Calculations on atomic C adsorbed on Al-terminated θ-CuAl2(001) with rev-vdW-DF2 yield a q_Bader(ads) of -2.55 e, a work-function difference between the surface with and without the adsorbate, one adsorbate per 1.46 nm² of 0.02 eV and a largest harmonic frequency of the adsorbed species of 488 1/cm.

With r2SCAN+rVV10, we obtain for atomic N adsorbed on α-cristobalite SiO2(101) with 4.9 single silanols per nm² (coverage 0.61 per nm²) (remark: at best metastable, as a reacted form is lower in r2SCAN+rVV10; a bond of the surface opens) a total Bader charge summed over the adsorbate atoms, net of nuclear charge of -0.63 e, a shift in the local vacuum level above the surface upon adsorption of 0.10 eV and an adsorbate spin magnetic moment from Hirshfeld partitioning (absolute value) of 0.70 Bohr magnetons.

With r2SCAN+rVV10, we obtain for SiH₄ adsorbate on a clean GaSb(110) substrate (0.63 intact molecules per nm²) a total Bader charge summed over the adsorbate atoms, net of nuclear charge of -0.01 e and a shift in the local vacuum level above the surface upon adsorption of -0.18 eV.

Calculations on atomic hydrogen adsorbed on molybdenum (110) with oxygen preadsorbed at 14.3 atoms/nm² (periodic surface cell of 1.12 square nanometres) with rev-vdW-DF2 (remark: the layer rearranges into a higher form than its reference, and a lower one may exist; an adsorbed atom has sunk below the surface; the search may have missed a lower arrangement of the layer) yield a q_Bader(ads) of -0.51 e, a change in surface work function after adsorption of -0.51 eV and a largest harmonic frequency of the adsorbed species of 1751 1/cm.

Calculations on Mo(HN(CH3)2)(N(CH3)2)3N adsorbed on Mo/N-terminated β-Mo2N(001) with rev-vdW-DF2 (remark: some starts fell apart, so it may be short-lived) yield a q_Bader(ads) of -1.14 e, a work-function difference between the surface with and without the adsorbate, one adsorbate per 1.62 nm² of -1.29 eV and a largest harmonic frequency of the adsorbed species of 3337 1/cm.

With rev-vdW-DF2, we obtain for Ru(EtCp) adsorbed on Ru/Si-terminated CsCl-type RuSi(110) a q_Bader(ads) of -0.08 e, a work-function difference between the surface with and without the adsorbate, one adsorbate per 0.97 nm² of -1.11 eV and a largest harmonic frequency of the adsorbed species of 3147 1/cm.

With r2SCAN+rVV10, we obtain for HNMe2 adsorbed on bare wurtzite ZnO(10-10) (0.75 intact molecules per nm²) a total Bader charge summed over the adsorbate atoms, net of nuclear charge of 0.12 e and a shift in the local vacuum level above the surface upon adsorption of -0.70 eV.

With rev-vdW-DF2, we obtain for SiCl₂SiCl₃* on Co/Si-terminated CoSi₂(110) a q_Bader(ads) of -0.20 e, a work-function difference between the surface with and without the adsorbate, one adsorbate per 1.21 nm² of 0.34 eV and a largest harmonic frequency of the adsorbed species of 568 1/cm.

With rev-vdW-DF2, we obtain for CHCCHCHCCHC adsorbed on Ru(10-11) a q_Bader(ads) of -1.63 e, a work-function difference between the surface with and without the adsorbate, one adsorbate per 0.93 nm² of -0.77 eV and a largest harmonic frequency of the adsorbed species of 3043 1/cm.

Calculations on TiCl₄ adsorbate on a clean InAs(110) substrate (0.64 intact molecules per nm²) with r2SCAN+rVV10 yield a total Bader charge summed over the adsorbate atoms, net of nuclear charge of -0.50 e and a shift in the local vacuum level above the surface upon adsorption of 0.50 eV.

With rev-vdW-DF2, we obtain for the N₂H₄ adsorbate on Ir(111) precovered with acetylacetonate (acac) at an areal density of 3.1 nm⁻² (1.61 nm² cell, acac: acetylacetonate) (remark: the layer rearranges into a higher form than its reference, and a lower one may exist; the layer has a lower arrangement that the search missed; the search may have missed a lower arrangement of the layer) a q_Bader(ads) of 0.39 e, a change in surface work function after adsorption of 0.10 eV and a largest harmonic frequency of the adsorbed species of 3365 1/cm.

With r2SCAN+rVV10, we obtain for HCl adsorbed on chlorinated α-Al2O3(0001), with 5.1 terminal Cl and 5.1 bridging OH per nm² (0.73 intact molecules per nm²) a total Bader charge summed over the adsorbate atoms, net of nuclear charge of -0.02 e and a shift in the local vacuum level above the surface upon adsorption of -0.20 eV.

Calculations on TiI₄/C54-TiSi₂(111) (Si-terminated, Si precoverage 8.8 nm⁻²) (periodic surface cell of 1.36 square nanometres) with rev-vdW-DF2 yield a q_Bader(ads) of -0.13 e, a change in surface work function after adsorption of 0.38 eV and a largest harmonic frequency of the adsorbed species of 275 1/cm.

With rev-vdW-DF2, we obtain for Si-terminated hexagonal MoSi₂(101̄1) with adsorbed SiCl₂F a q_Bader(ads) of -0.41 e, a work-function difference between the surface with and without the adsorbate, one adsorbate per 1.07 nm² of 0.58 eV and a largest harmonic frequency of the adsorbed species of 721 1/cm.

Calculations on CH adsorbed on Ni/Si-terminated NiSi(111) precovered with 13.0 Si per nm² (1.16 nm² cell) with rev-vdW-DF2 yield a q_Bader(ads) of -1.84 e, a change in surface work function after adsorption of -0.15 eV and a largest harmonic frequency of the adsorbed species of 2983 1/cm.

Calculations on EtOH adsorbed on a free sheet of graphene (0.77 intact molecules per nm²) with r2SCAN+rVV10 yield a total Bader charge summed over the adsorbate atoms, net of nuclear charge of -0.01 e and a Φ(with adsorbate) − Φ(without adsorbate) of 0.24 eV.

Calculations on atomic Ni adsorbed on Al/Ni-terminated NiAl(110) precovered with 7.5 Al(CH3) per nm² (periodic surface cell of 0.94 square nanometres) with rev-vdW-DF2 yield a q_Bader(ads) of -2.56 e, a change in surface work function after adsorption of 0.22 eV and a largest harmonic frequency of the adsorbed species of 229 1/cm.

Calculations on TiHCl* on N/Ti-terminated TiN(100) with rev-vdW-DF2 yield a q_Bader(ads) of -0.15 e, a work-function difference between the surface with and without the adsorbate, one adsorbate per 1.07 nm² of 0.45 eV and a largest harmonic frequency of the adsorbed species of 1348 1/cm.

Calculations on Ni(NO) adsorbed on Ni-terminated δ-Ni2Si(100) (axes b < a < c) with rev-vdW-DF2 yield a q_Bader(ads) of -0.03 e, a work-function difference between the surface with and without the adsorbate, one adsorbate per 1.05 nm² of -0.07 eV and a largest harmonic frequency of the adsorbed species of 1822 1/cm.

Calculations on TiCl4 adsorbed on fluorinated MgO(111), with 13.1 bridging F per nm² (1.09 intact molecules per nm²) with r2SCAN+rVV10 yield a total Bader charge summed over the adsorbate atoms, net of nuclear charge of 0.02 e and a shift in the local vacuum level above the surface upon adsorption of 0.02 eV.

With r2SCAN+rVV10, we obtain for pyridine adsorbed on bare bixbyite Y2O3(111) (0.52 intact molecules per nm²) a total Bader charge summed over the adsorbate atoms, net of nuclear charge of -0.02 e and a shift in the local vacuum level above the surface upon adsorption of -0.40 eV.

Calculations on CCCCC adsorbed on Al-terminated γ-TiAl(110) with rev-vdW-DF2 yield a q_Bader(ads) of -5.89 e, a work-function difference between the surface with and without the adsorbate, one adsorbate per 1.37 nm² of -0.02 eV and a largest harmonic frequency of the adsorbed species of 1204 1/cm.

With r2SCAN+rVV10, we obtain for SiH2Cl2 adsorbed on bare Ge(100), with buckled dimers (p(2×2)) (coverage 0.78 per nm², intact) (remark: at best metastable, as a reacted form is lower in r2SCAN+rVV10) a total Bader charge summed over the adsorbate atoms, net of nuclear charge of -0.02 e and a shift in the local vacuum level above the surface upon adsorption of -0.13 eV.

Calculations on atomic H adsorbed on Rh(111) precovered with 2.5 (EtCp) per nm² (1.57 nm² cell) with rev-vdW-DF2 yield a q_Bader(ads) of -0.19 e, a change in surface work function after adsorption of 0.04 eV and a largest harmonic frequency of the adsorbed species of 1119 1/cm.